Simulation summary

InGa2As3 (C2), (100) surface, 18.4 Å film by HSE06 → theoretical band gap 1.3 eV
BiGaO₃ (No. 54), Cd_Bi, substituted fraction x = 1/8 by r²SCAN+D3(BJ) → substitution energy 1.8 eV
ZrSn₂S₂Se₄ (No. 12), 2D sheet, 1-layer slab by LDA → electron affinity 5.9 eV
NbPd2 (I4/mmm), (110) surface, 11.8 Å film by HSE06 → theoretical band gap 0.0 eV